Simulation summary

[LAK on r2SCAN geometries] C-doped AlN (P63mc, 2.78% of Al sites substituted, 1.3×10²¹ cm⁻³), neutral dopant superlattice, lattice fixed at the undoped r2SCAN value, C_s site, without SOC (remark: not checked against measurements): doping-induced energy shift of the lowest VBM sublevel, minority spin = -0.385 eV, spectral weight of the lowest-energy component of the split valence band maximum in the minority-spin channel = 12 %, shift due to doping of the second-lowest minority-spin level arising from the splitting of the valence band maximum (VBM) = 0.051 eV, minority-spin spectral weight of the second-lowest VBM sublevel = 79 %
[G0W0@ωB97X-D3(BJ)//ωB97X-D3(BJ)] gaseous Ru(EtCp)(CO)2, name: dicarbonyl(ethylcyclopentadienyl)ruthenium (remark: not checked against measurements): vertical ionization energy from occupied level 13 (counted from the HOMO, degenerate levels as one) = 13.9 eV, vertical ionization energy from occupied level 14 (counted from the HOMO, degenerate levels as one) = 14.2 eV, vertical ionization energy from occupied level 15 (counted from the HOMO, degenerate levels as one) = 14.8 eV, vertical ionization energy from occupied level 16 (counted from the HOMO, degenerate levels as one) = 15.0 eV, vertical ionization energy from occupied level 17 (counted from the HOMO, degenerate levels as one) = 15.1 eV, vertical ionization energy from occupied level 18 (counted from the HOMO, degenerate levels as one) = 15.3 eV
[HISS] BN in F-43m, vanadium (V, which isn't a vacancy) on B's site, net spin 2 μB at charge 0 and 3 μB at charge -1 (remark: such barriers missed their lab check, and real ones can be far lower): Marcus barrier height for electron trapping at the defect with charge 0 = 0.01 eV
[r2SCAN+rVV10] C2H5SH adsorbed on the clean NiO(100) surface, associative (non-dissociative) adsorption at 0.73 nm⁻² (remark: no Hubbard U): sum of the net atomic Bader charges over the adsorbate = 0.10 e, E_vac(after adsorption) − E_vac(before adsorption) = -0.48 eV, adsorbate magnetic moment, Hirshfeld spin analysis, magnitude = 0.08 μ_B